First-principles data

crystal & symmetry & case & functional & formation energy of the ionized donor at the CBM [eV] \\
\hline
AgZnInSe3 & Cm & Br on Se's site & derived from HSE06, and from a hydrogen-like model (on r²SCAN+rVV10's band mass), and from the study of a defect (r²SCAN+rVV10, against HSE06's band edges) & 1.00 \\